{"compound": "As2 Si1 Zn1", "space_group": "R3m", "method": "r²SCAN", "lightness (L*)": 64, "a*": -1, "b*": -4, "C* (CIELAB color)": 4}
{"compound": "BaPd2Zn2", "space_group": "I4/mmm", "method": "r²SCAN", "lightness (L*)": 81, "a*": -3, "b*": 12, "C* (CIELAB color)": 13}
{"compound": "Ba2CaBiO6", "space_group": "Fm-3m", "method": "r²SCAN", "lightness (L*)": 34, "a*": -2, "b*": -8, "C* (CIELAB color)": 8}
{"compound": "Au1 Ga4 La2 Pt3", "space_group": "P-4m2", "method": "r²SCAN", "lightness (L*)": 79, "a*": 4, "b*": 5, "C* (CIELAB color)": 6}
{"compound": "Cu1 Pd3 Zn2", "space_group": "P4/mmm", "method": "r²SCAN", "lightness (L*)": 80, "a*": 1, "b*": 4, "C* (CIELAB color)": 4}
{"compound": "C4 Sc1 Zr3", "space_group": "P2/c", "method": "r²SCAN", "lightness (L*)": 73, "a*": 1, "b*": 7, "C* (CIELAB color)": 8}
{"compound": "Al2 N1 O1 Y6", "space_group": "Fm-3m", "method": "r²SCAN", "lightness (L*)": 81, "a*": 5, "b*": 0.00, "C* (CIELAB color)": 5}
{"compound": "Au1 Sn1", "space_group": "Cmcm", "method": "r²SCAN", "lightness (L*)": 91, "a*": 2, "b*": 8, "C* (CIELAB color)": 8}
{"compound": "Al4 Ir1 Si2 Sr1", "space_group": "P4/mmm", "method": "r²SCAN", "lightness (L*)": 75, "a*": -3, "b*": 1, "C* (CIELAB color)": 3}
{"compound": "ordered Mg0.5Zn0.5Pt", "space_group": "P4/mmm", "method": "r²SCAN", "lightness (L*)": 81, "a*": 0.00, "b*": 5, "C* (CIELAB color)": 5}
{"compound": "B1 Nb10 Si6", "space_group": "P-31m", "method": "r²SCAN", "lightness (L*)": 78, "a*": 3, "b*": 4, "C* (CIELAB color)": 5}
{"compound": "Co1 Mn2 S4", "space_group": "Fd-3m", "method": "r²SCAN", "lightness (L*)": 64, "a*": -6, "b*": -2, "C* (CIELAB color)": 6}
{"compound": "Cu2 Ge2 Mg2 Sr1", "space_group": "R-3m", "method": "r²SCAN", "lightness (L*)": 72, "a*": 1, "b*": -2, "C* (CIELAB color)": 3}
{"compound": "Ca2Cu3P4", "space_group": "Ibam", "method": "r²SCAN", "lightness (L*)": 68, "a*": -2, "b*": 0.00, "C* (CIELAB color)": 2}
{"compound": "Sr2RuZn6", "space_group": "P-3m1", "method": "r²SCAN", "lightness (L*)": 82, "a*": 0.00, "b*": -1, "C* (CIELAB color)": 1}
{"compound": "SrCa3Al8", "space_group": "R3m", "method": "r²SCAN", "lightness (L*)": 78, "a*": 8, "b*": -7, "C* (CIELAB color)": 10}